Simulation summary

Mn2Ca4O7 (Cmce, No. 64), temperature: 1600 | PET-OMat corrected by r2SCAN, by classical dynamics | mean CLTE, 300 K to 1600 K (MD, DFT-corrected potential) 16.2 ×10⁻⁶ K⁻¹